DFT results

We ran DFT (LDA) on ditungsten nitride in P6$_3$/mmc, No. 194 and found that its density of states within about 0.2 eV of the Fermi level is 0.627 states/eV per atom.

We ran HISS on intermetallic Mg$_2$PdNi in P4/mmm, No. 123 and found that its density of states within about 0.2 eV of the Fermi level is 0.248 states/eV per atom.

When TaPt in Amm2 (on the lattice of MoPt) is calculated with OFR2, the density of states within about 0.2 eV of the Fermi level is 0.901 states/eV per atom.

When HfTi$_2$Au$_2$NiAl$_3$ in Amm2, No. 38 (keeping the HfTi$_2$Rh$_2$NiAl$_3$ lattice) is calculated with DFT-r2SCAN, the density of states within about 0.2 eV of the Fermi level is 0.614 states/eV per atom.

When intermetallic Sc$_3$Cu$_2$ in I4/mmm, No. 139 (P = 4 GPa) is calculated with DFT-PBEsol, the density of states within about 0.2 eV of the Fermi level is 1.003 states/eV per atom.

When rammelsbergite (NiAs2) in Pnnm is calculated with DFT-PBEsol, the density of states within about 0.2 eV of the Fermi level is 0.411 states/eV per atom, the shear modulus (Hill average) is 58.72 GPa, the Young's modulus (Hill average) is 153.1 GPa, the Poisson's ratio (Hill average) is 0.304, the longitudinal speed of sound in a polycrystal is 5.373 km/s and the transverse speed of sound in a polycrystal is 2.852 km/s.

When the gold bismuth telluride Au$_3$BiTe$_4$ in C2/m, No. 12 is calculated with DFT-r2SCAN, the density of states within about 0.2 eV of the Fermi level is 0.308 states/eV per atom.

We ran DFT-PBEsol on Al3NPSb in P3m1 (on the lattice of Ga3NPSb) (remark: doubtful) and found that its density of states within about 0.2 eV of the Fermi level is 0.246 states/eV per atom, its Drude plasma energy (along c) is 2.023 eV and its resistivity times mean free path, ρλ (along c) is 54.31 10⁻¹⁶ Ω m².

We ran rev-vdW-DF2 on intermetallic LaSc$_2$Ga$_3$ in P4/mmm, No. 123 (-0.8% (001) biaxial strain) and found that its density of states within about 0.2 eV of the Fermi level is 0.511 states/eV per atom, its energy relative to the unstrained cell is 0.931 meV/atom and its mean in-plane stress, positive in tension is -0.767 GPa.

When 2H-tantalum disulphide in P6$_3$/mmc, No. 194 (uniaxial strain ∥ [1$\bar{1}$00]: +3%, transverse dimensions constant) is calculated with rev-vdW-DF2, the density of states within about 0.2 eV of the Fermi level is 0.824 states/eV per atom, the energy relative to the unstrained cell is 10.75 meV/atom and the uniaxial stress, positive in tension is 5.821 GPa.

We ran DFT (LDA) on ZnCuTeF in P4/nmm, No. 129 and found that its density of states within about 0.2 eV of the Fermi level is 0.257 states/eV per atom.

We ran HSEsol+SOC on Sc3ZrSn2 in P-4m2 and found that its density of states within about 0.2 eV of the Fermi level is 0.650 states/eV per atom.

We ran DFT-PBEsol on the yttrium indium nitride YIn$_4$N$_5$ in I$\bar{4}$m2, No. 119 and found that its density of states within about 0.2 eV of the Fermi level is 0.039 states/eV per atom, its shear modulus (Hill average) is 42.38 GPa, its Young's modulus (Hill average) is 114.7 GPa, its elastic constant C11 is 216.1 GPa, its elastic constant C12 is 65.21 GPa and its elastic constant C13 is 113.2 GPa.

We ran HISS on intermetallic RuPt in P4/mmm, No. 123 (keeping the FePt lattice) and found that its density of states within about 0.2 eV of the Fermi level is 0.960 states/eV per atom and its mean Fermi velocity is 6.067 10⁵ m/s.

We ran DFT-HSE06 on ZrCoZn in Cmcm (-0.8% uniaxial strain along [001]) and found that its density of states within about 0.2 eV of the Fermi level is 0.407 states/eV per atom, its energy relative to the unstrained cell is 0.547 meV/atom and its uniaxial stress, positive in tension is -1.426 GPa.

When the barium iridium rhodium carbide BaIrRhC$_2$ in I$\bar{4}$m2, No. 119 is calculated with DFT-r2SCAN, the density of states within about 0.2 eV of the Fermi level is 0.191 states/eV per atom, the Drude plasma energy (mean over directions) is 2.946 eV, the Drude plasma energy (in the basal plane) is 2.966 eV, the Drude plasma energy (along c) is 2.905 eV, the resistivity times mean free path, ρλ (mean over directions) is 32.37 10⁻¹⁶ Ω m² and the resistivity times mean free path, ρλ (in the basal plane) is 36.69 10⁻¹⁶ Ω m².

When Ga$_2$Al$_2$AsBi$_3$ in P3m1, No. 156 (keeping the Ga$_2$Al$_2$AsSb$_3$ lattice) is calculated with rev-vdW-DF2, the density of states within about 0.2 eV of the Fermi level is 0.073 states/eV per atom.

When niobium(II) oxide in Pm$\bar{3}$m, No. 221 (+1% uniaxial deformation along [111]) is calculated with N12, the density of states within about 0.2 eV of the Fermi level is 0.382 states/eV per atom, the energy relative to the unstrained cell is 1.098 meV/atom and the uniaxial stress, positive in tension is 3.078 GPa.

We ran DFT-HSE06 on the lanthanum iridium boride LaIr$_2$B$_2$ in Fddd, No. 70 and found that its density of states within about 0.2 eV of the Fermi level is 0.324 states/eV per atom.

We ran PBEsol+D3(BJ) on Cu$_2$Br$_3$Cl in Pm, No. 6 and found that its density of states within about 0.2 eV of the Fermi level is 0.741 states/eV per atom, its spin polarisation near the Fermi level is -3.50 % and its largest spin moment on one atom is 0.184 μB.

We ran DFT-PBEsol on TaNb2W3 in P4/mmm and found that its density of states within about 0.2 eV of the Fermi level is 0.665 states/eV per atom, its Drude plasma energy (mean over directions) is 8.048 eV, its Drude plasma energy (in the basal plane) is 8.241 eV, its Drude plasma energy (along c) is 7.648 eV, its resistivity times mean free path, ρλ (mean over directions) is 6.846 10⁻¹⁶ Ω m² and its resistivity times mean free path, ρλ (in the basal plane) is 6.592 10⁻¹⁶ Ω m².

We ran MS2 on IrPdO4 in Cmmm (+2.25% biaxial strain in the (001) plane) and found that its density of states within about 0.2 eV of the Fermi level is 0.359 states/eV per atom, its spin polarisation near the Fermi level is -8.08 % and its largest spin moment on one atom is 0.598 μB.

We ran SCAN on TiSn2Se6 in C2/m and found that its density of states within about 0.2 eV of the Fermi level is 0.118 states/eV per atom.

We ran r²SCAN+rVV10 on TiAg2In4 in P4/mmm and found that its density of states within about 0.2 eV of the Fermi level is 0.386 states/eV per atom.

When the manganese germanide Mn$_2$Ge in P6$_3$/mmc, No. 194 (-1% (0001) biaxial strain) is calculated with r²SCAN+rVV10, the density of states within about 0.2 eV of the Fermi level is 0.432 states/eV per atom, the spin polarisation near the Fermi level is -5.65 %, the largest spin moment on one atom is 3.385 μB, the energy relative to the unstrained cell is 2.492 meV/atom and the mean in-plane stress, positive in tension is -3.361 GPa.

We ran HISS on intermetallic Zn$_3$Ag in P$\bar{6}$m2, No. 187 (remark: doubtful) and found that its density of states within about 0.2 eV of the Fermi level is 0.161 states/eV per atom and its mean Fermi velocity is 12.44 10⁵ m/s.

We ran LDA (VWN) on Ca2RhCuGa in Imm2 and found that its density of states within about 0.2 eV of the Fermi level is 0.501 states/eV per atom.

We ran optPBE-vdW on Ti2CuGe in P4/mmm (+0.5% biaxial strain in the (001) plane) and found that its density of states within about 0.2 eV of the Fermi level is 1.021 states/eV per atom, its mean Fermi velocity is 2.455 10⁵ m/s, its energy relative to the unstrained cell is 0.274 meV/atom and its mean in-plane stress, positive in tension is 0.518 GPa.

When L12 Pt$_3$Ag in Pm$\bar{3}$m, No. 221 is calculated with optB88-vdW (remark: doubtful), the density of states within about 0.2 eV of the Fermi level is 0.979 states/eV per atom.

We ran r²SCAN+rVV10 on Sr2Ru4Ge2AsP in Amm2 (+2% biaxial strain in the (100) plane) (remark: doubtful) and found that its density of states within about 0.2 eV of the Fermi level is 0.435 states/eV per atom.

We ran DFT-r2SCAN on intermetallic SrCu$_2$Zn in R$\bar{3}$m, No. 166 and found that its density of states within about 0.2 eV of the Fermi level is 0.424 states/eV per atom, its mean Fermi velocity is 7.429 10⁵ m/s, its Drude plasma energy (mean over directions) is 6.156 eV, its Drude plasma energy (in the basal plane) is 7.106 eV, its Drude plasma energy (along c) is 3.563 eV and its resistivity times mean free path, ρλ (mean over directions) is 11.43 10⁻¹⁶ Ω m².

When intermetallic Ti$_2$Ga in Cmcm, No. 63 is calculated with DFT-r2SCAN, the density of states within about 0.2 eV of the Fermi level is 0.859 states/eV per atom.